First-principles data

gas-phase ion-pair formation e⁻ + InMe2(NH3) → InMe2⁻ + NH3⁺ + e⁻; r²SCAN-D4//ωB97X-D3(BJ) (remark: not checked against measurements); 0 K thermochemical threshold energy 9.29 eV
vacant O site near the boundary between non-crystalline Al2O3 and non-crystalline InGaZn4O7, distance from interface 1 into the amorphous Al2O3: 0.2 Å; HISS (remark: one site in one model; shallow levels aren't counted; a nearby site is lower; a lower state of another sort isn't counted; a lower structure may be missing); stable charge state at the VBM of amorphous InGaZn4O7 2 e; q(EF = E_CBM), a-InGaZn4O7 0.00 e
gaseous HI; PBE0-D3(BJ); I–H distance 1.61 Å
clean (0001) facet of Ru, reaction [C5H7N2]* + Ru(tmm)(CO)3 → [C5H7N2]Ru(tmm)(CO)2* + CO (Ru(tmm)(CO)3 = tricarbonyl(trimethylenemethane)ruthenium) at a full inhibitor layer of 1,3-dimethylimidazol-2-ylidene (bound by IMe → C5H7N2* + ½ H2; 3.8 per nm²), 1.57 nm² supercell, gas pressure 10 Pa; transition-state theory on r²SCAN+rVV10 (remark: not checked against measurements; from a constrained structure, not a true saddle; with estimated vibrations); log₁₀ of the Arrhenius prefactor for the surface reaction starting from the adsorbed state, in s⁻¹, at 250 °C 12.5; log10 k_fwd (k_fwd in s⁻¹, adsorbed reactant) at 250 °C -30.5